crystal, system, theory, remark, result
clean (0001) surface of ruthenium, "reaction Al(iBu)3 → Al(iBu)2* + iBu* (Al(iBu)3 = triisobutylaluminium) at a full inhibitor layer of aniline (bound by aniline → C6H6N* + ½ H2; 1.9 per nm²), less one molecule per cell,, 1.57 nm² cell, gas at 10 Pa", transition-state theory on optB88-vdW//r2SCAN+rVV10, "not checked against measurements; from a constrained structure, not a true saddle; with estimated vibrations", "log10(k_rev/s⁻¹) at 250 °C 9.3; log10(forward TOF / s⁻¹) at 250 °C, without the back reaction 4.2"
clean (110) surface of tungsten, "reaction C6H6N* + NH3 → aniline + NH2* at a full inhibitor layer of aniline (bound by aniline → C6H6N* + ½ H2; 2.7 per nm²), 1.48 nm² cell, gas at 10 Pa", transition-state theory on optB88-vdW//r2SCAN+rVV10, r2SCAN+rVV10 missed its lab check on layers' densities and losses, log10(k_rev/s⁻¹) at 250 °C 12.8; Arrhenius activation energy for desorption of the gaseous product at 250 °C 0.85 eV; decadic logarithm of the rate constant for release of the gaseous product from the surface in s⁻¹ at 250 °C 11.4; log10 of the reaction probability at 250 °C -9.5
pristine TiN(100), "reaction MoO2Cl2 → MoO2Cl* + Cl* at a full inhibitor layer of 2,2,6,6-tetramethyl-3,5-heptanedione (enol) (bound by Hthd → C11H19O2* + ½ H2; 1.7 per nm²), 1.78 nm² cell, gas at 10 Pa", transition-state theory on rev-vdW-DF2//r2SCAN+rVV10, "not checked against measurements; from a constrained structure, not a true saddle; its electronic state is in doubt; the rate leaves out the wait in a deeper state, so may be far too fast; the top may be a constrained point on the way into the layer; with estimated vibrations", log10(k_rev/s⁻¹) at 400 °C -6.1; log10 of the reaction probability at 400 °C -0.2
bare Cu(111), "reaction C4H9S* + H2 → Et2S + H* at a full inhibitor layer of diethyl sulfide (bound by Et2S → C4H9S* + ½ H2; 2.7 per nm²), 1.48 nm² cell, gas at 10 Pa", transition-state theory on r2SCAN+rVV10, this method missed its lab check on layers' densities and losses, log10(k_rev/s⁻¹) at 250 °C 1.2; log10 of the reaction probability at 250 °C -6.2
amorphous HfO2 with 6.7 OH/nm², "reaction [C6H6N]* + Hf(OiPr)4 → OiPr* + [C6H6N]Hf(OiPr)3 (Hf(OiPr)4 = tetraisopropoxohafnium) at a full inhibitor layer of aniline (bound by aniline + OH* → C6H6N* + H2O; 4.2 per nm²), less one molecule per cell,, 1.19 nm² cell, gas at 10 Pa", transition-state theory on r2SCAN+rVV10, "not checked against measurements; from a constrained structure, not a true saddle; in the adsorbed product the ligand only bridges to the surface; one patch of a glass that a learned potential made; with estimated vibrations", log10(k_rev/s⁻¹) at 250 °C 8.9